Calculated properties

Q: What does r²SCAN+D3(BJ)+SOC give for Ca3Mg2In3 (Immm)?
A: The electronic density of states near the Fermi level (within about 0.2 eV) is 0.372 states/eV per atom.

Q: What does DFT (LDA) give for the (100) face of orthorhombic Ag4Al3 (Immm, no. 71) (6.1 Å film) (remark: doubtful)?
A: The electronic density of states near the Fermi level (within about 0.2 eV) is 0.400 states/eV per atom.

Q: What does TASK give for Pt substituting for Au (site 3 of 3) in Sc3NiAu2 (P-3m1) (8.33% Pt)?
A: The electronic density of states near the Fermi level (within about 0.4 eV) is 0.607 states/eV per atom.

Q: What does hybrid DFT (HSE06) give for VWO5 (P1)?
A: The magnetic moment is 0.14 μB per atom.

Q: What does DFT (PBEsol) give for the (110) face of tetragonal Sc2RuCo (P4/mmm, no. 123) (4.4 Å film)?
A: The specific surface energy is 1.89 J/m².

Task: estimate the DFT (PBEsol) result for Ni_Co (site 2 of 2) in tetragonal Co6HfZr2Si6 (I4/mmm, no. 139) (16.7% Ni).
Answer: electronic density of states near the Fermi level (within about 0.4 eV) 0.592 states/eV per atom, spin polarisation near the Fermi level 0.63 %, total spin moment ms of the cell 0.380 μB and largest atomic spin magnetic moment 0.258 μB

Q: What does HISS give for a film, in (11-20) orientation, of Ag5Al (about 9 Å thick ({110} on the underlying cubic axes), with Au for the outermost Ag)?
A: The theoretical electronic band gap is 0.00 eV.

Q: What does DFT (r2SCAN) give for the (101) face of tetragonal Sc2Rh4Pt2B (I4/mmm, no. 139) (9.2 Å film)?
A: The WF is 4.81 eV.